Calculated properties

orthorhombic HfZr3O8 (space group Cmmm, no. 65) by PET-MAD-S 1.6 (machine-learned potential) -> average volume per atom 11 Å³/atom
tetragonal HfSiSe4 (space group P-4m2, no. 115) by DFT (PBE) -> average volume per atom 23 Å³/atom